First-principles data

compound & space group & system & theory & γ$_{surf}$ [J/m^2] \\
\hline
RhCo$_{3}$ & #221 & (311) facet, film thickness 4.3 Å & PET-OMat-S (machine-learned potential) & 2.28 \\
AgHg$_{2}$BSe$_{4}$ & #82 & (100) facet, film thickness 11.5 Å & r²SCAN & 0.41 \\
CaZnPH & #166 & (11$\bar{2}$0) facet, film thickness 4.0 Å & r²SCAN & 0.73 \\
ScNbCo$_{2}$Sb$_{2}$ & #31 & (110) facet, film thickness 11.3 Å & GGA-PBEsol & 2.14 \\
CrPdP & #189 & (10$\bar{1}$0) facet, film thickness 5.5 Å & GGA-PBEsol & 1.57 \\
BaHfAs$_{2}$ & #166 & (11$\bar{2}$0) facet, film thickness 8.0 Å & PET-OMat-S (machine-learned potential) & 0.62 \\
Cu$_{4}$Zn$_{5}$ & #139 & (110) facet, film thickness 11.2 Å & GGA-PBEsol & 1.36 \\
RhNiSi$_{4}$ & #166 & (11$\bar{2}$0) facet, film thickness 5.8 Å & r2SCAN+rVV10 & 1.69 \\